Within DFT (LDA), wurtzite Al0.67Sc0.33N doped with 16.7% Ga on the cation sites ((0001) growth plane, +1% biaxial strain, one quasi-random Al24Sc16Ga8N48 simulation cell, free of domain walls) (remark: not checked against measurements) is found to have a stiffness matrix element C11 of 298 GPa, a stiffness matrix element C12 of 152 GPa, a stiffness matrix element C13 of 135 GPa, a stiffness matrix element C33 of 176 GPa and a stiffness matrix element C44 of 102 GPa.
Within DFT-r2SCAN, strontium- and hafnium-codoped wurtzite AlN, with 8.33% and 8.33% of cation sites occupied, respectively (no applied stress, one SQS realization with cell contents Al40Sr4Hf4N48, uniformly poled (one domain)) (remark: not checked against measurements) is found to have a stiffness matrix element C11 of 316 GPa, a stiffness matrix element C12 of 132 GPa, a stiffness matrix element C13 of 110 GPa, a stiffness matrix element C33 of 296 GPa and a stiffness matrix element C44 of 96 GPa.
Within DFT-PBEsol, titanium-doped ZrO2 in the polar Pca2_1 phase, Ti on 18.8% of cation sites (no applied stress, random alloy modelled by one Zr26Ti6O64 SQS, single-domain, axis convention: 1 the longest axis, 3 parallel to P on the fluorite-referenced branch) (remark: not checked against measurements) is found to have a stiffness matrix element C11 of 211 GPa, a stiffness matrix element C22 of 329 GPa, a stiffness matrix element C33 of 321 GPa, a stiffness matrix element C23 of 88 GPa, a stiffness matrix element C13 of 31 GPa and a stiffness matrix element C12 of 62 GPa.
wurtzite ZnO with Mg on 50% of the cation sites (stress-free, one quasi-random Zn24Mg24O48 cell, single domain) was studied in DFT-HSE06 (remark: not checked against measurements), where its stiffness matrix element C11 equals 208 GPa, its stiffness matrix element C12 equals 111 GPa, its stiffness matrix element C13 equals 98 GPa, its stiffness matrix element C33 equals 185 GPa and its stiffness matrix element C44 equals 50 GPa.
Pca2_1 HfO2:(Gd,Ce) with 6.25% Gd and 3.12% Ce on the cation sublattice and 1.56% charge-compensating V_O on the O sublattice (no applied stress, random alloy modelled by one Hf29Gd2CeO63 SQS, single-domain, axis convention: 1 the longest axis, 3 parallel to P on the fluorite-referenced branch) was studied in DFT (LDA) (remark: not checked against measurements), where its stiffness matrix element C11 equals 397 GPa, its stiffness matrix element C22 equals 394 GPa, its stiffness matrix element C33 equals 388 GPa, its stiffness matrix element C23 equals 136 GPa, its stiffness matrix element C13 equals 137 GPa and its stiffness matrix element C12 equals 165 GPa.
wurtzite GaN doped with 4.17% Yb on the cation sites (no applied stress, one SQS realization with cell contents Ga46Yb2N48, uniformly poled (one domain)) was studied in DFT (LDA) (remark: not checked against measurements), where its stiffness matrix element C11 equals 347 GPa, its stiffness matrix element C12 equals 138 GPa, its stiffness matrix element C13 equals 107 GPa, its stiffness matrix element C33 equals 376 GPa and its stiffness matrix element C44 equals 90 GPa.
sodium- and gallium-codoped wurtzite ZnO, with 4.17% and 4.17% of cation sites occupied, respectively (no applied stress, one SQS realization with cell contents Zn44Na2Ga2O48, uniformly poled (one domain)) was studied in DFT-HSE06 (remark: not checked against measurements), where its stiffness matrix element C11 equals 205 GPa, its stiffness matrix element C12 equals 115 GPa, its stiffness matrix element C13 equals 100 GPa, its stiffness matrix element C33 equals 207 GPa and its stiffness matrix element C44 equals 42 GPa.
the polar Pca2₁ phase of Hf0.5Zr0.5O2 with 12.5 cat.% Gd and compensating vacancies on 3.12% of O sites (coherently strained (001) film, 0% biaxial, disorder represented by one Hf14Zr14Gd4O62 quasirandom cell, single ferroelectric domain, 1-axis long, 3-axis parallel to the fluorite-referenced polarization) was studied in DFT-PBEsol (remark: not checked against measurements), where its stiffness matrix element C11 equals 318 GPa, its stiffness matrix element C22 equals 361 GPa, its stiffness matrix element C33 equals 364 GPa, its stiffness matrix element C23 equals 129 GPa, its stiffness matrix element C13 equals 114 GPa and its stiffness matrix element C12 equals 139 GPa.
lithium- and phosphorus-codoped wurtzite AlN, with 12.5% and 12.5% of cation sites occupied, respectively (no applied stress, one SQS realization with cell contents Al36Li6P6N48, uniformly poled (one domain)) was studied in DFT (LDA) (remark: not checked against measurements), where its stiffness matrix element C11 equals 317 GPa, its stiffness matrix element C12 equals 116 GPa, its stiffness matrix element C13 equals 107 GPa, its stiffness matrix element C33 equals 248 GPa and its stiffness matrix element C44 equals 95 GPa.
Within DFT-PBEsol, wurtzite GaN with B on 16.7% of the cation sites ((0001) film at +3% biaxial strain, one quasi-random Ga40B8N48 cell, single domain) (remark: not checked against measurements) is found to have a stiffness matrix element C11 of 310 GPa, a stiffness matrix element C12 of 87 GPa, a stiffness matrix element C13 of 89 GPa, a stiffness matrix element C33 of 370 GPa and a stiffness matrix element C44 of 105 GPa.
polar orthorhombic (Pca21) HfO2 with Gd on 12.5% of the cation sites and compensating vacancies on 3.12% of the O sites ((111) film at +2% biaxial strain, one quasi-random Hf28Gd4O62 cell, single domain, axis 1 the long one and 3 along the polarization as counted from fluorite) was studied in DFT (LDA) (remark: not checked against measurements; the polar phase is strongly distorted), where its stiffness matrix element C11 equals 307 GPa, its stiffness matrix element C22 equals 379 GPa, its stiffness matrix element C33 equals 382 GPa, its stiffness matrix element C23 equals 130 GPa, its stiffness matrix element C13 equals 103 GPa and its stiffness matrix element C12 equals 129 GPa.
wurtzite AlN doped with 33.3% Gd on the cation sites (no applied stress, one SQS realization with cell contents Al32Gd16N48, uniformly poled (one domain)) was studied in r²SCAN+rVV10 (remark: not checked against measurements), where its stiffness matrix element C11 equals 245 GPa, its stiffness matrix element C12 equals 127 GPa, its stiffness matrix element C13 equals 119 GPa, its stiffness matrix element C33 equals 238 GPa and its stiffness matrix element C44 equals 67 GPa.
wurtzite GaN with La on 33.3% of the cation sites ((0001) film at -3% biaxial strain, one quasi-random Ga32La16N48 cell, single domain) was studied in DFT (LDA) (remark: not checked against measurements), where its stiffness matrix element C11 equals 209 GPa, its stiffness matrix element C12 equals 123 GPa, its stiffness matrix element C13 equals 105 GPa, its stiffness matrix element C33 equals 237 GPa and its stiffness matrix element C44 equals 33 GPa.
the polar Pca2₁ phase of HfO2 with 12.5 cat.% Er and compensating vacancies on 3.12% of O sites (no applied stress, random alloy modelled by one Hf28Er4O62 SQS, single-domain, axis convention: 1 the longest axis, 3 parallel to P on the fluorite-referenced branch) was studied in DFT-PBEsol (remark: not checked against measurements), where its stiffness matrix element C11 equals 332 GPa, its stiffness matrix element C22 equals 372 GPa, its stiffness matrix element C33 equals 376 GPa, its stiffness matrix element C23 equals 130 GPa, its stiffness matrix element C13 equals 113 GPa and its stiffness matrix element C12 equals 144 GPa.
Within DFT-HSE06, wurtzite ZnO doped with 50% Cd on the cation sites (no applied stress, one SQS realization with cell contents Zn24Cd24O48, uniformly poled (one domain)) (remark: not checked against measurements) is found to have a stiffness matrix element C11 of 169 GPa, a stiffness matrix element C12 of 107 GPa, a stiffness matrix element C13 of 95 GPa, a stiffness matrix element C33 of 156 GPa and a stiffness matrix element C44 of 31 GPa.
Within r²SCAN+rVV10, wurtzite ZnO with S on 4.17% of the anion sites (stress-free, Zn48O46S2 cell, single domain) (remark: not checked against measurements) is found to have a stiffness matrix element C11 of 205 GPa, a stiffness matrix element C12 of 128 GPa, a stiffness matrix element C13 of 114 GPa, a stiffness matrix element C33 of 220 GPa and a stiffness matrix element C44 of 36 GPa.
wurtzite GaN with Yb on 25% of the cation sites (stress-free, one quasi-random Ga36Yb12N48 cell, single domain) was studied in DFT (LDA) (remark: not checked against measurements), where its stiffness matrix element C11 equals 278 GPa, its stiffness matrix element C12 equals 139 GPa, its stiffness matrix element C13 equals 123 GPa, its stiffness matrix element C33 equals 255 GPa and its stiffness matrix element C44 equals 73 GPa.
Within DFT-PBEsol, Pca2_1 Hf0.5Zr0.5O2:(La,Sc) with 3.12% La and 3.12% Sc on the cation sublattice and 1.56% charge-compensating V_O on the O sublattice (no applied stress, random alloy modelled by one Hf15Zr15LaScO63 SQS, single-domain, axis convention: 1 the longest axis, 3 parallel to P on the fluorite-referenced branch) (remark: not checked against measurements) is found to have a stiffness matrix element C11 of 361 GPa, a stiffness matrix element C22 of 362 GPa, a stiffness matrix element C33 of 361 GPa, a stiffness matrix element C23 of 120 GPa, a stiffness matrix element C13 of 113 GPa and a stiffness matrix element C12 of 142 GPa.
Within DFT-r2SCAN, magnesium- and tantalum-codoped wurtzite AlN, with 16.7% and 8.33% of cation sites occupied, respectively ((0001) growth plane, -3% biaxial strain, one quasi-random Al36Mg8Ta4N48 simulation cell, free of domain walls) (remark: not checked against measurements) is found to have a stiffness matrix element C11 of 384 GPa, a stiffness matrix element C12 of 168 GPa, a stiffness matrix element C13 of 115 GPa, a stiffness matrix element C33 of 368 GPa and a stiffness matrix element C44 of 89 GPa.
anion-doped polar o-HfO2 with 3.12% of the anion sites occupied by N and 1.56% of the O sites vacant as charge compensation ((001) thin film biaxially strained by +2%, Hf32O61N2 simulation cell, single-domain state, x_1 along the long axis, x_3 along P measured from fluorite) was studied in DFT (LDA) (remark: not checked against measurements), where its stiffness matrix element C11 equals 341 GPa, its stiffness matrix element C22 equals 389 GPa, its stiffness matrix element C33 equals 377 GPa, its stiffness matrix element C23 equals 124 GPa, its stiffness matrix element C13 equals 106 GPa and its stiffness matrix element C12 equals 116 GPa.
wurtzite ZnO doped with 8.33% Be on the cation sites ((0001) growth plane, -2% biaxial strain, one quasi-random Zn44Be4O48 simulation cell, free of domain walls) was studied in DFT (LDA) (remark: not checked against measurements), where its stiffness matrix element C11 equals 235 GPa, its stiffness matrix element C12 equals 147 GPa, its stiffness matrix element C13 equals 134 GPa, its stiffness matrix element C33 equals 292 GPa and its stiffness matrix element C44 equals 38 GPa.
Within DFT-HSE06, polar orthorhombic (Pca21) Hf0.5Zr0.5O2 with Sm on 12.5% of the cation sites and compensating vacancies on 3.12% of the O sites (stress-free, one quasi-random Hf14Zr14Sm4O62 cell, single domain, axis 1 the long one and 3 along the polarization as counted from fluorite) (remark: not checked against measurements; the polar phase is strongly distorted) is found to have a stiffness matrix element C11 of 298 GPa, a stiffness matrix element C22 of 405 GPa, a stiffness matrix element C33 of 383 GPa, a stiffness matrix element C23 of 130 GPa, a stiffness matrix element C13 of 79 GPa and a stiffness matrix element C12 of 114 GPa.
carbon-doped Hf0.5Zr0.5O2 in the polar Pca2_1 phase, C on 12.5% of cation sites (no applied stress, random alloy modelled by one Hf14Zr14C4O64 SQS, single-domain, axis convention: 1 the longest axis, 3 parallel to P on the fluorite-referenced branch) was studied in DFT-r2SCAN (remark: not checked against measurements), where its stiffness matrix element C11 equals 275 GPa, its stiffness matrix element C22 equals 297 GPa, its stiffness matrix element C33 equals 317 GPa, its stiffness matrix element C23 equals 104 GPa, its stiffness matrix element C13 equals 91 GPa and its stiffness matrix element C12 equals 106 GPa.
ZrO2 in space group Pca2₁ (No. 29) ((111) film, 0% biaxial strain, single domain, axis 1 = long axis, axis 3 ∥ P (fluorite reference)) was studied in DFT (LDA) (remark: not checked against measurements), where its stiffness matrix element C11 equals 405 GPa, its stiffness matrix element C22 equals 394 GPa, its stiffness matrix element C33 equals 373 GPa, its stiffness matrix element C23 equals 133 GPa, its stiffness matrix element C13 equals 129 GPa and its stiffness matrix element C12 equals 167 GPa.